Calculated properties

Compound  Space group  System  Theory  Result
LaScO3  P3m1  -  rSCAN  formation energy per atom -3.7 eV per atom
ordered Al0.75Ga0.25As  P-43m, #215  biaxially strained by -2.25% in the (111) plane, cell otherwise fixed  GFN1-xTB (tight binding)  energy relative to the unstrained structure 11.65 meV per atom; mean in-plane normal stress in the tension-positive convention -3.959 GPa